Simulation summary

ordered In0.5Ga0.5S, ultrathin sheet, bilayer, 180° twist, S above a hollow site / LAK / computed band-gap energy: 2.20 eV
monoclinic ordered WSSe0.75Te0.25 [Pm, #6] / rSCAN / computed band-gap energy: 0.83 eV
trigonal CoNiCu [P3m1, #156] / DFT (PBE) / computed band-gap energy: 0.00 eV
tetragonal HfScN2 [P4/mmm, #123], superlattice period 3 + 3 / DFT-LDA / computed band-gap energy: 0.00 eV
trigonal ScGaIn2O6 [P-3m1, #164], superlattice period 2 + 2 / DFT (PBEsol) / computed band-gap energy: 1.73 eV
PbSe, ultrathin sheet, bilayer, 180° twist, Pb above a hollow site / HSE06 hybrid DFT / computed band-gap energy: 0.67 eV
Zn2PBr, ultrathin sheet, 2L, θ = 180°, Br atop Zn / PBE+D3(BJ) (remark: doubtful: the gap is so narrow that the bands may be crossed or inverted) / computed band-gap energy: 0.08 eV
fcc Ca / DFT (PBE) / computed band-gap energy: 0.00 eV; vs observed: band gap = 0 eV (fcc, a metal, no gap)
InGaSe2, sheet, two layers, parallel, Se over Se / HSEsol / computed band-gap energy: 1.97 eV
trigonal ZnPbHg2S2Te2 [P3m1, #156], superlattice period 2 + 2 / DFT (PBE) / computed band-gap energy: 0.00 eV
orthorhombic SnPbS2 [Pmn2_1, #31], superlattice period 2 + 2 / HSE06@PBE / computed band-gap energy: 1.52 eV; vs observed: SnPbS2 (Pnma): optical gap = 1.05 eV
orthorhombic ordered Hf0.25Ti0.25Zr0.5N [Pmm2, #25], superlattice period 1 + 1 / optB88-vdW / computed band-gap energy: 0.00 eV